Simulation summary

A surface Ni atom (bonded to H and 4 Si, and to Si of the adsorbate; 0.1 Å above the adsorbate-free surface's top heavy atom) beside reacted SiH3 (split into SiH2 (on Ni and Si) and H (on Si)) on bare NiSi (010) substrate (Pnma axes, b < a, c) (adsorption density 0.89 nm⁻²) was studied in PBEsol ΔSCF on r2SCAN+rVV10 geometries (remark: its lab check passed, but had no case like this; the thin slab distorts; the surface is metastable, as it has a lower form; its calibration, in a metal, may not carry over; other products may be lower), where its Ni 2p3/2 BE (vs. E_F, one-point calibration to experiment) equals 853.00 eV.
A surface Ni atom (bonded to 6 Al and 4 Ni, and to I of the adsorbate; 0.1 Å below the adsorbate-free surface's top heavy atom; one of 2 alike) beside reacted HI (split into I (on Al and Ni) and H (on Ni)) on clean (110)-oriented NiAl surface (adsorption density 1.08 nm⁻²) was studied in RPBE ΔSCF on r2SCAN+rVV10 geometries (remark: its lab check passed, but had no case like this; other products may be lower), where its Ni 2p3/2 BE (vs. E_F, one-point calibration to experiment) equals 852.61 eV and its binding energy offset of the nickel 2p3/2 photoemission peak from the substrate's own peak equals -0.26 eV.